Relaxed structures from a DFT study of a Ga vacancy near the interface of pseudomorphic Al0.25Ga0.75N on GaN(0001)

They can include metastable forms and reference structures, such as a clean host or a free molecule. Learned potentials proposed many of the starting structures, and made any amorphous part.

A periodic cell (Al20Ga139N160, charge +2, net moment 1 μB), relaxed in HSE06:
319
Lattice="12.7344 0 0 0 11.0283 0 0 0 25.7721" pbc="T T T"
N 3.226 1.813 0.673
N 6.409 1.831 0.711
N 9.611 1.833 0.717
N 4.782 4.574 0.714
N 7.969 4.595 0.716
N 0.016 7.347 0.685
N 3.189 7.316 0.716
N 6.379 7.339 0.668
N 9.578 7.359 0.73
N 1.635 10.082 0.722
N 4.803 10.085 0.703
N 7.992 10.101 0.719
N 0.097 1.788 0.759
N 1.569 4.548 0.767
N 11.18 4.562 0.768
N 11.178 10.146 0.772
Ga 4.823 0.894 1.313
Ga 7.997 0.912 1.329
Ga 11.22 0.964 1.348
Ga 3.197 3.646 1.321
Ga 6.378 3.668 1.337
Ga 9.547 3.679 1.34
Ga 1.591 6.406 1.337
Ga 4.795 6.414 1.327
Ga 7.969 6.441 1.33
Ga 11.168 6.429 1.335
Ga 3.227 9.15 1.329
Ga 0.032 9.18 1.328
Ga 6.397 9.17 1.324
Ga 1.694 0.866 1.377
Ga 0.001 3.589 1.367
Ga 9.582 9.201 1.354
N 4.807 0.888 3.27
N 8.002 0.927 3.292
N 3.138 3.591 3.281
N 6.353 3.672 3.293
N 9.505 3.711 3.298
N 1.554 6.344 3.303
N 4.771 6.402 3.289
N 11.166 6.434 3.299
N 7.972 6.466 3.291
N 3.214 9.145 3.282
N 0.056 9.237 3.289
N 6.404 9.181 3.285
N 9.628 9.267 3.314
N 11.359 1.214 3.487
N 12.583 3.35 3.49
Ga 3.15 1.721 3.844
Ga 1.676 10.176 3.849
Ga 6.37 1.837 3.923
Ga 4.75 4.561 3.923
Ga 7.913 4.634 3.935
Ga 3.174 7.307 3.923
Ga 6.36 7.349 3.929
Ga 0.02 7.361 3.939
Ga 9.564 7.389 3.93
Ga 4.806 10.08 3.912
Ga 7.98 10.117 3.936
Ga 9.493 1.923 3.976
Ga 1.592 4.503 3.97
Ga 11.043 4.628 3.971
Ga 11.236 10.149 3.976
N 12.324 2.08 4.097
N 12.557 1.944 5.495
N 3.143 1.837 5.808
N 1.575 10.137 5.812
N 6.336 1.848 5.873
N 9.491 1.876 5.897
N 1.564 4.594 5.885
N 4.741 4.594 5.871
N 7.922 4.618 5.883
N 11.083 4.638 5.894
N 3.16 7.354 5.871
N 6.345 7.359 5.879
N 9.533 7.38 5.878
N 12.722 7.372 5.88
N 4.764 10.111 5.863
N 7.945 10.124 5.883
N 11.138 10.134 5.89
Ga 1.602 0.91 6.436
Ga 4.753 0.916 6.5
Ga 7.909 0.924 6.538
Ga 11.059 0.934 6.48
Ga 3.165 3.67 6.511
Ga 6.337 3.686 6.526
Ga 12.68 3.746 6.48
Ga 1.577 6.448 6.526
Ga 4.757 6.436 6.52
Ga 7.937 6.455 6.529
Ga 11.118 6.48 6.538
Ga 0 9.207 6.516
Ga 3.178 9.195 6.499
Ga 6.352 9.194 6.523
Ga 9.527 9.207 6.532
Ga 9.497 3.712 6.554
N 1.54 0.947 8.378
N 4.745 0.929 8.447
N 11.132 0.946 8.415
N 12.705 3.672 8.416
N 3.159 9.205 8.449
N 7.934 0.929 8.476
N 3.161 3.679 8.451
N 6.344 3.687 8.473
N 9.524 3.694 8.483
N 1.571 6.439 8.465
N 4.755 6.441 8.466
N 7.943 6.449 8.474
N 11.127 6.45 8.475
N 6.349 9.201 8.469
N 9.537 9.207 8.474
N 12.722 9.205 8.454
Ga 3.155 1.846 9.089
Ga 6.338 1.848 9.117
Ga 9.527 1.853 9.11
Ga 12.708 1.852 9.104
Ga 1.572 4.599 9.098
Ga 4.752 4.605 9.115
Ga 7.931 4.613 9.128
Ga 11.119 4.61 9.113
Ga 3.165 7.362 9.111
Ga 6.347 7.363 9.117
Ga 9.532 7.366 9.127
Ga 12.721 7.366 9.117
Ga 1.571 10.128 9.092
Ga 4.757 10.119 9.108
Ga 7.938 10.119 9.124
Ga 11.132 10.127 9.101
N 3.161 1.841 11.036
N 12.72 1.844 11.044
N 1.575 4.6 11.047
N 1.577 10.128 11.041
N 11.134 10.126 11.05
N 6.349 1.842 11.064
N 9.54 1.844 11.052
N 4.754 4.603 11.062
N 7.946 4.605 11.072
N 11.131 4.604 11.057
N 3.168 7.359 11.059
N 6.353 7.359 11.062
N 9.539 7.359 11.071
N 12.723 7.364 11.058
N 4.763 10.118 11.056
N 7.943 10.118 11.069
Ga 1.579 0.929 11.709
Ga 4.755 0.926 11.707
Ga 7.946 0.928 11.712
Ga 11.128 0.929 11.711
Ga 3.166 3.678 11.703
Ga 6.35 3.683 11.704
Ga 9.538 3.682 11.711
Ga 12.721 3.683 11.699
Ga 1.577 6.44 11.707
Ga 4.762 6.442 11.712
Ga 7.943 6.444 11.719
Ga 11.134 6.443 11.713
Ga 3.169 9.2 11.694
Ga 6.352 9.195 11.714
Ga 9.541 9.201 11.701
Ga 12.724 9.201 11.705
N 6.359 3.68 13.646
N 12.727 3.679 13.64
N 3.174 9.195 13.638
N 9.547 9.196 13.644
N 1.613 0.941 13.662
N 4.735 0.941 13.662
N 7.983 0.942 13.667
N 11.107 0.942 13.664
N 3.174 3.643 13.66
N 9.545 3.646 13.666
N 1.555 6.452 13.662
N 4.797 6.455 13.668
N 7.923 6.456 13.672
N 11.167 6.454 13.667
N 6.359 9.161 13.669
N 12.729 9.162 13.661
Al 3.176 1.842 14.275
Ga 6.359 1.843 14.29
Al 9.545 1.842 14.277
Ga 12.728 1.844 14.293
Ga 1.584 4.597 14.29
Ga 4.768 4.597 14.29
Ga 7.951 4.598 14.292
Ga 11.138 4.598 14.292
Ga 3.176 7.358 14.288
Al 6.36 7.356 14.278
Ga 9.546 7.359 14.292
Al 12.729 7.356 14.274
Ga 1.587 10.113 14.29
Ga 4.766 10.112 14.289
Ga 7.955 10.113 14.291
Ga 11.137 10.113 14.292
N 3.183 1.838 16.17
N 9.552 1.839 16.172
N 0 1.873 16.247
N 6.367 1.873 16.246
N 1.561 4.578 16.245
N 4.804 4.577 16.245
N 7.93 4.577 16.248
N 11.174 4.578 16.247
N 0 7.354 16.17
N 3.182 7.388 16.245
N 6.367 7.352 16.173
N 9.552 7.388 16.248
N 1.622 10.093 16.246
N 4.744 10.092 16.245
N 7.991 10.092 16.247
N 11.114 10.093 16.247
Al 0.001 3.676 16.849
Al 6.368 3.676 16.847
Al 3.184 9.19 16.847
Al 9.553 9.191 16.849
Ga 1.6 0.923 16.853
Ga 4.769 0.923 16.85
Ga 7.968 0.923 16.852
Ga 11.136 0.923 16.854
Ga 3.183 3.668 16.851
Ga 9.552 3.668 16.854
Ga 1.584 6.437 16.852
Ga 4.782 6.437 16.85
Ga 7.953 6.438 16.852
Ga 11.152 6.438 16.854
Ga 0.001 9.181 16.853
Ga 6.368 9.183 16.851
N 0.006 3.672 18.746
N 6.374 3.673 18.744
N 3.19 9.186 18.743
N 9.56 9.188 18.746
N 1.631 0.934 18.814
N 4.751 0.934 18.811
N 8.001 0.935 18.814
N 11.118 0.934 18.815
N 3.188 3.635 18.812
N 9.559 3.635 18.815
N 1.564 6.447 18.814
N 4.814 6.448 18.811
N 7.936 6.449 18.814
N 11.182 6.448 18.816
N 0.006 9.148 18.815
N 6.376 9.15 18.812
Ga 0.008 1.842 19.414
Al 3.192 1.835 19.411
Ga 6.377 1.842 19.411
Al 9.56 1.835 19.416
Ga 1.591 4.587 19.414
Ga 4.788 4.587 19.411
Ga 7.961 4.588 19.413
Ga 11.157 4.588 19.417
Al 0.007 7.348 19.418
Al 6.375 7.348 19.409
Ga 3.19 7.354 19.411
Ga 9.56 7.357 19.415
Ga 1.605 10.1 19.412
Ga 4.777 10.101 19.409
Ga 7.975 10.103 19.413
Ga 11.144 10.103 19.416
N 3.199 1.832 21.308
N 9.57 1.833 21.315
N 0.012 7.345 21.318
N 6.381 7.344 21.305
N 0.016 1.868 21.384
N 6.386 1.867 21.378
N 1.569 4.567 21.383
N 4.818 4.567 21.378
N 7.943 4.57 21.381
N 11.189 4.569 21.387
N 3.193 7.378 21.378
N 9.567 7.385 21.384
N 1.637 10.08 21.38
N 4.757 10.082 21.375
N 8.01 10.085 21.381
N 11.127 10.088 21.385
Ga 1.617 0.913 21.965
Ga 4.786 0.914 21.966
Ga 7.986 0.917 21.975
Ga 11.153 0.918 21.979
Al 0.013 3.666 21.982
Ga 3.194 3.661 21.974
Al 6.381 3.669 21.971
Ga 9.565 3.662 21.981
Ga 1.596 6.426 21.977
Ga 4.796 6.429 21.967
Ga 7.966 6.433 21.971
Ga 11.162 6.428 21.981
Ga 0.013 9.176 21.979
Al 3.199 9.178 21.97
Ga 6.384 9.174 21.966
Al 9.569 9.186 21.981
N 1.656 0.921 23.935
N 4.768 0.927 23.933
N 8.027 0.934 23.947
N 3.192 3.624 23.949
N 0.015 3.653 23.895
N 6.384 3.668 23.873
N 4.827 6.441 23.934
N 7.946 6.449 23.938
N 6.393 9.141 23.932
N 3.204 9.171 23.873
N 9.582 9.188 23.889
N 11.141 0.937 23.959
N 9.571 3.628 23.957
N 1.569 6.431 23.951
N 11.194 6.436 23.956
N 0.016 9.144 23.956
Ga 0.047 1.818 24.527
Al 3.211 1.82 24.531
Ga 6.394 1.835 24.52
Ga 1.595 4.573 24.544
Ga 4.795 4.582 24.522
Ga 7.968 4.59 24.525
Ga 11.168 4.577 24.546
Al 0.017 7.341 24.546
Ga 3.2 7.336 24.524
Al 6.384 7.343 24.534
Ga 9.569 7.352 24.534
Ga 1.625 10.092 24.522
Ga 4.796 10.091 24.515
Ga 7.985 10.099 24.527
Ga 11.162 10.111 24.547
Al 9.582 1.831 24.555

A periodic cell (Al20Ga139N160, charge +2, net moment 1 μB), relaxed in HSE06:
319
Lattice="12.7344 0 0 0 11.0283 0 0 0 25.7721" pbc="T T T"
N 0.039 1.796 0.709
N 3.201 1.818 0.651
N 6.383 1.819 0.709
N 9.545 1.832 0.66
N 4.776 4.571 0.713
N 7.959 4.577 0.71
N 0.007 7.312 0.674
N 3.177 7.31 0.717
N 6.367 7.335 0.665
N 9.562 7.324 0.717
N 1.602 10.065 0.687
N 4.775 10.082 0.707
N 7.971 10.089 0.711
N 11.149 10.053 0.704
Ga 11.158 0.888 0.85
N 1.551 4.524 0.777
N 11.177 4.541 0.768
Ga 4.774 0.898 1.326
Ga 7.962 0.897 1.316
Ga 3.19 3.632 1.34
Ga 6.363 3.656 1.337
Ga 9.546 3.673 1.322
Ga 1.59 6.383 1.344
Ga 4.781 6.411 1.332
Ga 7.947 6.422 1.317
Ga 11.161 6.406 1.334
Ga 0.035 9.145 1.305
Ga 3.189 9.153 1.345
Ga 6.364 9.167 1.326
Ga 9.543 9.158 1.322
Ga 1.647 0.865 1.382
Ga 12.726 3.564 1.438
N 1.732 0.83 3.242
N 4.829 0.901 3.28
N 8.028 0.917 3.285
N 3.195 3.65 3.297
N 6.376 3.666 3.296
N 9.54 3.711 3.287
N 1.582 6.34 3.308
N 4.79 6.411 3.292
N 7.951 6.446 3.282
N 11.155 6.417 3.301
N 0.034 9.145 3.27
N 3.202 9.123 3.295
N 6.39 9.191 3.287
N 9.564 9.193 3.288
N 12.67 3.46 3.577
Ga 3.182 1.796 3.894
Ga 6.354 1.836 3.933
Ga 4.774 4.581 3.934
Ga 7.912 4.637 3.938
Ga 0.042 7.287 3.947
Ga 3.19 7.309 3.932
Ga 9.535 7.314 3.935
Ga 6.353 7.362 3.934
Ga 1.632 10.13 3.898
Ga 4.772 10.095 3.913
Ga 7.959 10.108 3.945
Ga 1.625 4.508 4.002
Ga 11.098 4.618 3.996
Ga 11.188 9.761 4.032
Ga 9.345 2.021 4.05
N 12.28 2.238 4.231
N 12.632 2.056 5.603
N 3.197 1.875 5.86
N 6.372 1.859 5.882
N 9.525 1.882 5.908
N 1.611 4.637 5.927
N 4.779 4.615 5.886
N 7.954 4.625 5.886
N 11.107 4.665 5.921
N -0.001 7.384 5.89
N 3.185 7.375 5.885
N 6.365 7.374 5.884
N 9.546 7.397 5.881
N 1.582 10.141 5.86
N 4.775 10.13 5.871
N 7.956 10.136 5.886
N 11.151 10.155 5.865
Ga 1.601 0.967 6.394
Ga 4.77 0.935 6.518
Ga 11.143 0.985 6.463
Ga 3.2 3.696 6.541
Ga 6.361 3.698 6.537
Ga 12.727 3.801 6.541
Ga 1.607 6.475 6.548
Ga 4.774 6.452 6.532
Ga 7.948 6.466 6.54
Ga 0.035 9.218 6.544
Ga 3.187 9.218 6.515
Ga 6.353 9.208 6.529
Ga 7.927 0.927 6.56
Ga 9.534 3.743 6.578
Ga 11.132 6.497 6.556
Ga 9.524 9.222 6.552
N 1.557 0.969 8.374
N 11.152 0.959 8.406
N 4.769 0.943 8.466
N 7.955 0.943 8.488
N 3.183 3.704 8.481
N 6.365 3.7 8.483
N 9.544 3.707 8.499
N 12.725 3.709 8.467
N 1.587 6.465 8.488
N 4.771 6.458 8.48
N 7.959 6.461 8.482
N 11.138 6.47 8.492
N 3.176 9.222 8.467
N 6.365 9.215 8.475
N 9.55 9.224 8.481
N 12.728 9.221 8.472
Ga 3.167 1.86 9.09
Ga 6.355 1.863 9.13
Ga 9.552 1.862 9.115
Ga 12.732 1.87 9.106
Ga 1.596 4.625 9.125
Ga 4.772 4.622 9.13
Ga 7.948 4.625 9.14
Ga 11.136 4.631 9.137
Ga 0 7.383 9.134
Ga 3.182 7.383 9.126
Ga 6.361 7.377 9.126
Ga 9.545 7.38 9.139
Ga 4.771 10.135 9.118
Ga 7.948 10.132 9.135
Ga 11.145 10.149 9.11
Ga 1.587 10.158 9.089
N 3.173 1.853 11.042
N 1.586 10.142 11.044
N 6.363 1.855 11.074
N 9.553 1.855 11.057
N 12.73 1.856 11.051
N 1.589 4.617 11.069
N 4.77 4.615 11.076
N 7.958 4.617 11.082
N 11.139 4.619 11.077
N 3.181 7.372 11.072
N 6.365 7.371 11.07
N 9.548 7.373 11.08
N 12.732 7.377 11.073
N 4.775 10.13 11.067
N 7.954 10.129 11.076
N 11.142 10.139 11.056
Ga 1.589 0.941 11.711
Ga 4.765 0.938 11.71
Ga 7.959 0.94 11.718
Ga 11.14 0.942 11.718
Ga 3.179 3.688 11.71
Ga 6.362 3.694 11.712
Ga 9.549 3.692 11.72
Ga 12.733 3.695 11.706
Ga 1.589 6.455 11.719
Ga 4.773 6.454 11.72
Ga 7.953 6.455 11.726
Ga 11.143 6.457 11.725
Ga 0 9.216 11.709
Ga 3.177 9.214 11.697
Ga 6.362 9.206 11.721
Ga 9.551 9.214 11.708
N 12.732 3.686 13.647
N 3.178 9.204 13.642
N 9.552 9.204 13.65
N 1.618 0.949 13.666
N 4.741 0.949 13.666
N 7.989 0.949 13.672
N 11.112 0.949 13.67
N 3.181 3.65 13.666
N 6.365 3.687 13.653
N 9.55 3.651 13.673
N 1.56 6.461 13.672
N 4.803 6.463 13.674
N 7.928 6.463 13.678
N 11.171 6.462 13.677
N 6.365 9.168 13.674
N 12.733 9.171 13.665
Al 3.181 1.848 14.276
Ga 6.364 1.849 14.292
Al 9.55 1.848 14.281
Ga -0.001 1.851 14.295
Ga 1.589 4.604 14.291
Ga 4.773 4.604 14.291
Ga 7.956 4.604 14.296
Ga 11.143 4.604 14.295
Al 0 7.365 14.277
Ga 3.182 7.367 14.29
Al 6.365 7.363 14.281
Ga 9.55 7.367 14.296
Ga 1.591 10.121 14.292
Ga 4.77 10.12 14.289
Ga 7.96 10.12 14.294
Ga 11.142 10.12 14.295
N 3.182 1.841 16.17
N 9.552 1.841 16.175
N -0.001 1.875 16.249
N 6.367 1.875 16.247
N 1.56 4.58 16.246
N 4.804 4.58 16.246
N 11.173 4.58 16.25
N 0 7.357 16.172
N 3.183 7.39 16.245
N 6.367 7.355 16.174
N 1.621 10.096 16.248
N 4.744 10.095 16.244
N 7.99 10.095 16.25
N 7.93 4.58 16.25
N 9.551 7.391 16.251
N 11.113 10.096 16.25
Ga 4.767 0.925 16.847
Al 0 3.678 16.848
Ga 3.183 3.67 16.848
Al 6.366 3.678 16.845
Ga 1.585 6.44 16.847
Ga 4.781 6.439 16.849
Ga 11.151 6.44 16.849
Al 3.184 9.191 16.844
Ga 6.366 9.184 16.848
Al 9.552 9.193 16.849
Ga 1.599 0.926 16.851
Ga 7.967 0.926 16.852
Ga 11.136 0.925 16.854
Ga 9.551 3.669 16.853
Ga 7.952 6.44 16.851
Ga 0 9.184 16.852
N 0.001 3.668 18.744
N 6.367 3.672 18.74
N 3.185 9.183 18.738
N 9.554 9.185 18.746
N 1.624 0.933 18.813
N 4.744 0.932 18.806
N 7.995 0.934 18.814
N 11.112 0.932 18.818
N 3.185 3.633 18.807
N 9.552 3.632 18.815
N 1.56 6.445 18.807
N 4.808 6.446 18.808
N 7.928 6.446 18.811
N 11.177 6.445 18.81
N 0 9.146 18.815
N 6.368 9.147 18.807
Ga 0.002 1.839 19.411
Al 3.187 1.834 19.405
Ga 6.367 1.841 19.403
Al 9.553 1.832 19.414
Ga 1.589 4.585 19.406
Ga 4.782 4.585 19.407
Ga 7.952 4.585 19.407
Ga 11.151 4.586 19.407
Al 0.003 7.341 19.408
Al 6.367 7.346 19.405
Ga 3.184 7.351 19.407
Ga 9.553 7.35 19.407
Ga 1.602 10.097 19.403
Ga 4.77 10.099 19.404
Ga 7.965 10.098 19.404
Ga 11.138 10.099 19.412
N 3.189 1.828 21.299
N 9.558 1.825 21.32
N 0.004 7.33 21.306
N 6.368 7.338 21.301
N 0.002 1.86 21.387
N 6.369 1.863 21.368
N 1.562 4.561 21.37
N 4.808 4.562 21.372
N 7.928 4.563 21.373
N 11.179 4.563 21.373
N 3.184 7.371 21.371
N 9.556 7.371 21.374
N 1.63 10.073 21.367
N 4.745 10.076 21.367
N 7.992 10.076 21.369
N 11.114 10.078 21.389
Ga 1.613 0.903 21.953
Ga 4.771 0.908 21.96
Ga 7.96 0.906 21.954
Ga 11.141 0.909 21.97
Al 0.005 3.668 21.964
Ga 3.184 3.656 21.971
Al 6.366 3.662 21.966
Ga 9.554 3.666 21.962
Ga 1.591 6.414 21.973
Ga 4.784 6.422 21.966
Ga 7.95 6.424 21.963
Ga 11.153 6.419 21.972
Ga 0.013 9.158 21.953
Al 3.19 9.17 21.964
Ga 6.366 9.167 21.962
Al 9.546 9.169 21.958
N 1.647 0.909 23.917
N 4.749 0.916 23.923
N 7.989 0.917 23.924
N 3.179 3.619 23.939
N 9.557 3.633 23.937
N 0.005 3.662 23.87
N 6.367 3.657 23.867
N 1.563 6.415 23.945
N 4.812 6.432 23.93
N 7.924 6.435 23.93
N 11.181 6.42 23.947
N 0.014 9.111 23.921
N 6.37 9.132 23.927
N 3.191 9.161 23.862
N 9.544 9.157 23.863
N 11.118 0.916 23.992
Ga 0.062 1.84 24.48
Al 3.2 1.817 24.533
Ga 6.362 1.825 24.519
Al 9.52 1.841 24.486
Ga 4.778 4.574 24.525
Ga 7.947 4.58 24.517
Ga 11.163 4.564 24.547
Al 0.012 7.314 24.538
Ga 3.188 7.33 24.529
Al 6.364 7.335 24.53
Ga 9.55 7.321 24.521
Ga 11.147 10.03 24.46
Ga 1.612 10.078 24.515
Ga 4.772 10.085 24.521
Ga 7.958 10.085 24.514
Ga 1.587 4.562 24.557

A periodic cell (Al20Ga139N160, charge +1), relaxed in HSE06:
319
Lattice="12.7344 0 0 0 11.0283 0 0 0 25.7721" pbc="T T T"
N 0 1.837 0.718
N 3.19 1.843 0.651
N 6.367 1.841 0.707
N 9.544 1.843 0.652
N 1.596 4.593 0.697
N 4.778 4.594 0.708
N 7.956 4.594 0.708
N 11.137 4.593 0.697
N -0.001 7.346 0.665
N 3.184 7.352 0.707
N 6.367 7.354 0.664
N 9.549 7.352 0.708
N 1.591 10.097 0.695
N 4.772 10.109 0.709
N 7.962 10.109 0.709
N 11.142 10.097 0.695
Ga 1.603 0.916 1.27
Ga 4.772 0.922 1.322
Ga 7.961 0.922 1.323
Ga 11.132 0.916 1.271
Ga 0 3.677 1.289
Ga 3.187 3.672 1.32
Ga 6.367 3.676 1.338
Ga 9.546 3.671 1.321
Ga 1.59 6.434 1.323
Ga 4.782 6.436 1.326
Ga 7.951 6.436 1.326
Ga 11.143 6.434 1.323
Ga -0.001 9.179 1.32
Ga 3.184 9.187 1.336
Ga 6.367 9.185 1.327
Ga 9.548 9.187 1.336
N 1.803 0.798 3.206
N 10.928 0.796 3.208
N 0.001 3.915 3.222
N 4.78 0.92 3.287
N 7.952 0.919 3.287
N 3.192 3.679 3.289
N 6.366 3.675 3.296
N 9.541 3.678 3.289
N 1.597 6.441 3.289
N 4.781 6.435 3.288
N 7.952 6.434 3.288
N 11.137 6.439 3.289
N 3.189 9.185 3.295
N 6.366 9.19 3.289
N 9.543 9.182 3.296
N 12.733 9.176 3.289
Ga 6.366 1.842 3.93
Ga 4.787 4.604 3.93
Ga 7.946 4.603 3.93
Ga -0.001 7.337 3.934
Ga 3.196 7.35 3.93
Ga 9.536 7.348 3.93
Ga 6.366 7.356 3.931
Ga 4.779 10.11 3.928
Ga 7.954 10.11 3.928
Ga 3.227 1.871 3.955
Ga 9.505 1.87 3.956
Ga 1.645 4.617 3.954
Ga 11.088 4.614 3.955
Ga 1.584 10.054 3.951
Ga 11.147 10.051 3.952
N 3.19 1.843 5.893
N 6.366 1.841 5.885
N 9.541 1.843 5.894
N 1.6 4.601 5.893
N 4.774 4.595 5.886
N 7.958 4.595 5.886
N 11.132 4.6 5.893
N -0.001 7.351 5.889
N 3.186 7.351 5.885
N 6.366 7.353 5.886
N 9.546 7.351 5.885
N 1.59 10.099 5.891
N 4.774 10.111 5.885
N 7.957 10.111 5.885
N 11.141 10.099 5.892
N 12.731 1.84 6.146
Ga 1.64 0.89 6.541
Ga 4.785 0.916 6.533
Ga 7.945 0.915 6.534
Ga 11.089 0.889 6.543
Ga 3.19 3.681 6.544
Ga 6.366 3.678 6.531
Ga 9.542 3.681 6.545
Ga 12.733 3.737 6.545
Ga 1.597 6.445 6.535
Ga 4.778 6.433 6.53
Ga 7.954 6.432 6.53
Ga 11.135 6.445 6.535
Ga 3.194 9.183 6.533
Ga 6.365 9.189 6.527
Ga 9.537 9.182 6.533
Ga 12.733 9.185 6.544
N 1.597 0.915 8.489
N 4.775 0.919 8.482
N 7.956 0.919 8.482
N 11.133 0.914 8.491
N 3.183 3.677 8.488
N 6.365 3.676 8.484
N 9.548 3.677 8.489
N 12.733 3.686 8.494
N 1.592 6.435 8.483
N 4.774 6.433 8.481
N 7.957 6.433 8.481
N 11.14 6.435 8.483
N 3.183 9.19 8.483
N 6.365 9.191 8.479
N 9.548 9.189 8.484
N 12.733 9.19 8.488
Ga 3.189 1.84 9.13
Ga 6.365 1.838 9.127
Ga 9.542 1.84 9.131
Ga 12.733 1.837 9.123
Ga 1.597 4.601 9.134
Ga 4.776 4.598 9.128
Ga 7.955 4.598 9.128
Ga 11.134 4.601 9.134
Ga 12.733 7.35 9.127
Ga 3.185 7.351 9.127
Ga 6.366 7.353 9.122
Ga 9.546 7.351 9.127
Ga 1.591 10.103 9.132
Ga 4.777 10.11 9.126
Ga 7.954 10.109 9.126
Ga 11.14 10.103 9.133
N 3.183 1.838 11.075
N 6.366 1.835 11.078
N 9.549 1.838 11.075
N 12.733 1.835 11.073
N 1.594 4.597 11.081
N 4.772 4.597 11.078
N 7.96 4.597 11.078
N 11.138 4.597 11.081
N 3.183 7.35 11.078
N 9.549 7.349 11.078
N -0.001 7.351 11.074
N 6.366 7.353 11.07
N 1.588 10.11 11.08
N 4.777 10.111 11.076
N 7.955 10.111 11.077
N 11.143 10.11 11.08
Ga 1.592 0.92 11.72
Ga 4.773 0.919 11.722
Ga 7.958 0.919 11.722
Ga 11.139 0.92 11.72
Ga 3.184 3.674 11.723
Ga 6.366 3.676 11.71
Ga 9.548 3.674 11.723
Ga 12.733 3.676 11.709
Ga 1.589 6.435 11.723
Ga 4.777 6.435 11.72
Ga 7.955 6.435 11.72
Ga 11.142 6.435 11.723
Ga 3.184 9.19 11.71
Ga 6.366 9.188 11.72
Ga 9.548 9.19 11.71
Ga 12.733 9.187 11.723
N 1.62 0.936 13.676
N 4.744 0.936 13.677
N 7.988 0.936 13.677
N 11.112 0.936 13.676
N 3.182 3.641 13.677
N 9.549 3.641 13.677
N 6.366 3.676 13.653
N 12.733 3.675 13.652
N 1.56 6.45 13.677
N 4.804 6.45 13.676
N 7.928 6.45 13.676
N 11.171 6.45 13.678
N 3.182 9.19 13.653
N 6.366 9.155 13.675
N 9.549 9.19 13.653
N 12.733 9.155 13.677
Al 3.182 1.838 14.281
Ga 6.366 1.84 14.295
Al 9.55 1.838 14.281
Ga 12.733 1.84 14.296
Ga 1.589 4.594 14.295
Ga 4.776 4.594 14.295
Ga 7.956 4.594 14.295
Ga 11.143 4.594 14.295
Al -0.001 7.352 14.282
Ga 3.183 7.354 14.295
Al 6.366 7.352 14.28
Ga 9.549 7.354 14.295
Ga 1.592 10.108 14.295
Ga 4.773 10.108 14.295
Ga 7.959 10.108 14.295
Ga 11.139 10.108 14.295
N 3.182 1.837 16.174
N 9.55 1.837 16.174
N -0.001 1.872 16.249
N 6.366 1.872 16.249
N 1.56 4.577 16.249
N 4.804 4.577 16.249
N 7.928 4.577 16.249
N 11.172 4.577 16.249
N -0.001 7.352 16.174
N 3.183 7.387 16.249
N 6.366 7.352 16.173
N 9.55 7.387 16.249
N 1.621 10.092 16.249
N 4.744 10.091 16.249
N 7.988 10.091 16.249
N 11.111 10.091 16.249
Al -0.001 3.675 16.848
Al 6.366 3.676 16.847
Al 3.183 9.19 16.847
Al 9.549 9.19 16.847
Ga 1.598 0.923 16.851
Ga 4.767 0.923 16.851
Ga 7.965 0.923 16.851
Ga 11.134 0.923 16.851
Ga 3.183 3.667 16.851
Ga 9.55 3.667 16.851
Ga 1.584 6.437 16.851
Ga 4.782 6.437 16.851
Ga 7.95 6.437 16.851
Ga 11.148 6.437 16.851
Ga -0.001 9.182 16.851
Ga 6.366 9.181 16.851
N -0.001 3.675 18.74
N 6.366 3.675 18.738
N 3.183 9.189 18.739
N 9.55 9.189 18.739
N 1.623 0.937 18.809
N 4.742 0.937 18.808
N 7.99 0.937 18.808
N 11.109 0.937 18.809
N 3.183 3.638 18.808
N 9.55 3.638 18.808
N 1.559 6.451 18.807
N 4.807 6.451 18.807
N 7.925 6.451 18.807
N 11.174 6.451 18.807
N -0.001 9.152 18.808
N 6.366 9.152 18.807
Ga -0.001 1.845 19.408
Al 3.183 1.837 19.407
Ga 6.366 1.845 19.407
Al 9.55 1.837 19.407
Ga 1.584 4.59 19.407
Ga 4.782 4.591 19.407
Ga 7.951 4.591 19.407
Ga 11.148 4.591 19.407
Al -0.001 7.351 19.405
Ga 3.183 7.359 19.407
Al 6.366 7.352 19.407
Ga 9.549 7.359 19.407
Ga 1.598 10.104 19.407
Ga 4.768 10.104 19.407
Ga 7.964 10.104 19.407
Ga 11.134 10.104 19.407
N 3.183 1.837 21.299
N 9.55 1.837 21.299
N -0.001 7.35 21.296
N 6.367 7.352 21.299
N -0.001 1.874 21.37
N 6.367 1.875 21.367
N 1.559 4.576 21.368
N 4.808 4.576 21.366
N 7.925 4.576 21.367
N 11.174 4.576 21.368
N 3.184 7.388 21.367
N 9.549 7.388 21.367
N 1.624 10.089 21.369
N 4.743 10.089 21.367
N 7.99 10.089 21.367
N 11.109 10.089 21.368
Ga 1.599 0.922 21.962
Ga 4.769 0.921 21.963
Ga 7.964 0.921 21.963
Ga 11.133 0.921 21.962
Al -0.001 3.676 21.965
Ga 3.185 3.668 21.961
Al 6.366 3.675 21.966
Ga 9.548 3.668 21.961
Ga 1.584 6.438 21.963
Ga 4.783 6.437 21.965
Ga 7.95 6.437 21.965
Ga 11.148 6.438 21.963
Ga -0.001 9.179 21.96
Al 3.185 9.188 21.965
Ga 6.366 9.18 21.966
Al 9.548 9.188 21.965
N 1.626 0.937 23.929
N 4.743 0.936 23.923
N 7.99 0.936 23.923
N 11.107 0.936 23.929
N 3.186 3.637 23.92
N 9.547 3.637 23.921
N -0.001 3.676 23.866
N 6.366 3.675 23.863
N 1.558 6.453 23.924
N 4.81 6.452 23.926
N 7.923 6.452 23.926
N 11.175 6.453 23.924
N -0.001 9.145 23.921
N 3.186 9.187 23.861
N 6.366 9.15 23.927
N 9.547 9.187 23.861
Ga -0.001 1.841 24.505
Al 3.19 1.84 24.52
Ga 6.367 1.842 24.52
Al 9.544 1.84 24.521
Ga 1.594 4.595 24.51
Ga 4.781 4.593 24.521
Ga 7.952 4.593 24.521
Ga 11.139 4.595 24.51
Al -0.001 7.348 24.53
Ga 3.185 7.355 24.52
Al 6.367 7.352 24.532
Ga 9.548 7.355 24.521
Ga 1.596 10.097 24.509
Ga 4.772 10.106 24.521
Ga 7.961 10.106 24.521
Ga 11.137 10.097 24.509
